At the PBEsol level, the (110) surface of AgBi3O4Br2 (space group Amm2) (5.9 Å film) shows an average nearest-neighbor distance of 2.287 angstrom, a film thickness (nucleus to nucleus) of 5.036 angstrom and a minimum interatomic distance of 2.085 angstrom. According to r2SCAN, Rh replacing W in hexagonal WAl5 (space group P6322) (site fraction 1/8) has an electronic density of states near the Fermi level (within about 0.4 eV) of 0.211 states/eV per atom. At the r2SCAN+SOC level, a neutral vacancy on the Hf sublattice in tetragonal HfNbRh6 (space group P4/mmm) (periodic cell with 32 atoms) shows an electronic density of states near the Fermi level (within about 0.4 eV) of 0.838 states/eV per atom. At the r2SCAN level, antiperovskite Na3TeH shows a Voigt–Reuss–Hill shear modulus of 20.48 GPa, a Young's modulus (Voigt–Reuss–Hill average) of 48.73 GPa, a C11 of 52.49 GPa, a C12 of 13.01 GPa, a C44 of 20.99 GPa and a ν_VRH of 0.190. At the PBEsol+SOC level, tetragonal U2Ir2Sn (space group P4/mbm) (remark: doubtful) shows an electronic density of states near the Fermi level (within about 0.2 eV) of 1.999 states/eV per atom, a maximum spin magnetic moment on a single atom of 0.529 μB and a largest orbital moment magnitude on any atom of 0.770 μB. According to r2SCAN+SOC, In replacing Ge in cubic Ge3P4 (space group P-43m) (site fraction 1/24) has an energy of substitution of 0.30 eV. According to HSEsol, RbCrSe2 (space group P-3m1) has a maximum spin magnetic moment on a single atom of 3.211 μB. At the r2SCAN level, CaMgNbN3 (space group C2) shows an average volume per atom of 14.0 Å3/atom. At the r2SCAN+rVV10 level, triclinic TaMo11Ir4 (space group P1) (intermediate defect pair) shows an electronic density of states near the Fermi level (within about 0.4 eV) of 0.964 states/eV per atom. At the MS1 level, Zr substituting for In in CsCl-type RhIn (space group Pm-3m) (3.7% Zr) shows an electronic density of states near the Fermi level (within about 0.4 eV) of 0.505 states/eV per atom. According to optB88-vdW, the (010) surface of orthorhombic ordered WSi1.5Ge0.5 (space group Amm2) (4.6 Å thick film) (remark: doubtful) has an electronic density of states near the Fermi level (within about 0.2 eV) of 0.719 states/eV per atom. According to BLYP, tetragonal Ni5GeSi (space group P4/mmm) has an electronic density of states near the Fermi level (within about 0.4 eV) of 0.423 states/eV per atom. According to PBEsol, B replacing C (site 2 of 2) in trigonal TaMoCN (space group P3m1) (12.5% B doping) has an electronic density of states near the Fermi level (within about 0.4 eV) of 0.346 states/eV per atom. According to r2SCAN, a slab cut parallel to the (001) plane of Ni2PtF8 (film thickness ~8 Å, plane indexed on the ordered lattice, H replacing the outermost F atoms) has a magnetization M of 0.36 μB/atom. At the SOGGA level, the (110) surface of tetragonal Ti3Co2Cu (space group P4/mmm) (6.3 Å thick film) shows a magnetization M of 0.00 μB/atom. According to HSE06, tetragonal Hf2O (space group P42/mnm) has an electronic density of states near the Fermi level (within about 0.4 eV) of 0.336 states/eV per atom.